Computed values

Crystal & Symmetry & System & Functional & Remark & Result \\
\hline
Ga5PAs2Sb2 & Imm2 & on the lattice of In5PAs2Sb2 & r2SCAN meta-GGA & without LO-TO splitting & maximum zone-center phonon frequency (no LO-TO splitting) 255 cm⁻¹ \\
dizinc stannate & I-42m, no. 121 & - & MACE-MPA-0 (machine-learned potential) & - & E_form -1.5 eV per atom \\
Ga3AlPSb3 & Cm, no. 8 & biaxially strained by +2% in the (010) plane & r2SCAN+D4 & - & volume per atom 27 Å³ per atom \\
V3W5 & Im-3m, no. 229 & biaxially strained by -1.5% in the (110) plane & PET-OMat-S (machine-learned potential) & - & wavenumber of the lowest-lying optical phonon at the Brillouin zone centre (negative if imaginary) 140.2 cm⁻¹ \\
Ba2CaV2O8 & R-3m & - & AK13 & doubtful & harmonic average of the effective mass of holes over crystal directions 2.773 m0 \\
Ti4AlSn & C2/m, no. 12 & - & r2SCAN-L & doubtful: it includes the strain energy of another functional's geometry & E_form -0.3 eV per atom \\
Mg3Zr2TiN6 & C2/m, no. 12 & - & HSEsol+SOC & - & calculated E_gap 1.7 eV \\
Ca2IrCdC & P4/mmm, no. 123 & - & r2SCAN meta-GGA & - & volume per atom 20 Å³ per atom \\